Calculated properties

RbFeSn3O8 (Cm); r²SCAN; net magnetization: 0.00 μ_B/atom